First-principles data

* NaZn4Sb3 (No. 166): HSE06 computed band gap 0.00 eV
* GeSbAs2Te (No. 1): vdW-DF3-opt2 volume 25.8 Å³/atom
* KSrBiF6 (No. 143): HSE06 computed band gap 6.98 eV
* Eu2AlSiO6 (P4/mmm): HSE06 largest atomic moment 6.42 μB, magnetisation 1.50 T, lead of parallel spins over the best other order 15 meV per magnetic atom
* MgCO3 (No. 182): r2SCAN0 computed band gap 6.59 eV
* CuHS (No. 11): r²SCAN formation energy -0.12 eV/atom
* ilmenite-type MgSnO3: vdW-DF-cx computed least direct gap 2.96 eV
* TlCoS2 (No. 166): GGA-PBE magnetic moment 0.00 μB/atom
* LaTiTaO6 (P312): GGA-PBE magnetic moment 0.00 μB/atom
* Cs4RbAu5 (P4/m): GGA-PBE magnetic moment 0.00 μB/atom
* Co2SnGeS6 (P42cm): r²SCAN formation energy -0.42 eV/atom
* Hf5Ge3O16 (No. 144): HSE06 computed least direct gap 5.71 eV, density 9.04 g/cm³, energy above competing phases 65 meV/atom
* CsFe2TeSe2 (No. 63), transition: Néel: PBE force theorem, mean field mean-field Néel temperature by the force theorem 1689 K
* YThFe4 (F-43m): r²SCAN formation energy 0.06 eV/atom
* C3N4 (No. 121): GGA-PBE volume 6.0 Å³/atom
* Mo2O5 (No. 65): GGA-PBEsol volume 12.9 Å³/atom
* CsSrCl3 (R-3c): HSE06 computed least direct gap 6.66 eV
* Tl2AgVS4 (Fddd), gap: HSE06, wavelength: 589, thickness: 500: r2SCAN+rVV10 computed Kane energy of the transition across the least direct gap 0.11 eV
* Fe3Cr8S16 (P-4m2), element: Fe: r2SCAN+U+V (U and V by linear response) largest moment of an atom by r2SCAN+U+V 3.86 μB
* BaSrScNbO6 (P42/m): HSE06 computed least direct gap 4.37 eV, density 5.65 g/cm³, energy above competing phases 12 meV/atom
* α-SrTa2O6: G0W0 with the Bethe-Salpeter equation (from r2SCAN) computed optical gap by G0W0 and the Bethe-Salpeter equation 4.64 eV, energy of the lowest direct exciton by G0W0 and the Bethe-Salpeter equation 4.64 eV, computed binding energy of the exciton that the optical gap counts 0.64 eV [expt.: band gap = 4.4 eV (orthorhombic)]
* Mn5O8 (No. 12), double counting: following, kelvin: 600: PBEsol+DMFT at 600 K, paramagnetic (remark: probably too wide) gap of the paramagnet by DMFT 2.6 eV
* Cu3Mo4Te8Br3 (R3): r²SCAN bulk modulus 44 GPa
* CsKSrI4 (Imma): r²SCAN formation energy -1.80 eV/atom